{"formula": "triclinic F2OV", "sg": "P1", "case": "(010) facet, 2 O termination above VF, from the bulk band edges", "xc": "r²SCAN+U", "electron affinity [eV]": 6.5}
{"formula": "stannite Cu2CdSiTe4", "sg": "I-42m", "case": "(101) surface, ending in half a plane of Cd over Te, from the bulk band edges", "xc": "HSE06", "electron affinity [eV]": 3.9}
{"formula": "Cu2HgSiSe3S", "sg": "Cm", "case": "Al on Si's site, in the growth that favours it most", "xc": "r²SCAN with HSE06 band edges", "formation energy E_f of the defect with charge 0 for a Fermi level at the top of the valence band [eV]": 1.03, "formation energy E_f of the defect with charge -1 for a Fermi level at the top of the valence band [eV]": 1.08}
{"formula": "bixbyite In2O3", "sg": "Ia-3", "case": "H_i-H_i complex", "xc": "HSE06", "remark": "shallow levels aren't counted", "lowest-energy charge state throughout the bandgap [e]": 2}
{"formula": "monoclinic O8P2SnSr", "sg": "C2/c", "case": "N_O center, site (0.16, 0.46, 0.4), multiplicity 8, Wyckoff letter f", "xc": "HSE06", "ε(0/1+) − E_v [eV]": 0.57, "E_c − ε(0/1+) [eV]": 5.26, "ε(1-/0) − E_v [eV]": 2.65, "E_c − ε(1-/0) [eV]": 3.17}
{"formula": "Sb4Se3S3", "sg": "Pmc21", "case": "Se on Sb's site, site 2b at 0.5 0.21 0.62", "xc": "DD-RSH-CAM", "ε(1-/1+) − E_v [eV]": 0.77, "E_c − ε(1-/1+) [eV]": 0.67}
{"formula": "rhombohedral Ba4NbO12Rh3", "sg": "R-3m", "case": "Ca as a dilute alloying solute", "xc": "r2SCAN", "remark": "it replaces Nb; with a chemical potential of -9.63 eV for the replaced atom", "ΔH_sol (elemental solute reference) [eV]": -4.99}
{"formula": "orthorhombic GeSc", "sg": "Cmcm", "case": "(001) facet, GeSc termination above GeSc", "xc": "r2SCAN", "direction-averaged surface stress (tensile positive) [N/m]": 2.4}
{"formula": "monoclinic Fe2O8Sr3", "sg": "C2/m", "xc": "r2SCAN", "E_form [eV/atom]": -2.2}
{"formula": "orthorhombic Ga6Hf3Mn2", "sg": "Pmmn", "case": "(001) facet, Ga termination above Ga and 4 Mn", "xc": "r2SCAN", "work function φ [eV]": 4.5}
{"formula": "Ag2SnTeSe2", "sg": "Cmc21", "case": "Te vacancy", "xc": "DD-RSH-CAM", "ε(1-/0) − E_v [eV]": 0.53, "E_c − ε(1-/0) [eV]": 0.46}
{"formula": "orthorhombic Ir2Mg2PdY3Zn", "sg": "Amm2", "case": "(010) facet, Y termination above Ir", "xc": "r2SCAN", "out-of-plane displacement of outer yttrium atoms (positive away from the slab centre) [Å]": -0.09}
{"formula": "monoclinic HfO2", "sg": "P21/c", "case": "Ba on Hf's site next to W on Hf's site", "xc": "PBE0", "remark": "some electrons of Ba_Hf–W_Hf(-3) may be the host's own", "association energy ((Ba_Hf-W_Hf)^3- formed from Ba_Hf^2- + W_Hf^1-, energy cost of separating the pair) [eV]": -0.38}
{"formula": "ThSi2-type YSi2", "sg": "I41/amd", "case": "dilute Sn solute", "xc": "r2SCAN", "remark": "it replaces Si", "solution energy at the solubility limit [eV]": 1.07, "relaxation volume ΔV_rel [Å³ per solute atom]": 14.8, "binding energy E_b of the most strongly bound adjacent solute–vacancy pair [eV]": 0.98}
{"formula": "rhombohedral Ba3O9Sc4", "sg": "R-3m", "case": "(02-27) facet, Ba (out of Ba3O9Sc4) termination above Ba2Sc4O9 (out of Ba3O9Sc4) and Ba3O9Sc4, from the bulk band edges", "xc": "r2SCAN", "ionization potential (IP) [eV]": 3.7}
{"formula": "β-B3Si", "case": "(110) facet, B termination above 2 B", "xc": "r2SCAN", "out-of-plane displacement of outer boron atoms (positive away from the slab centre) [Å]": -0.15}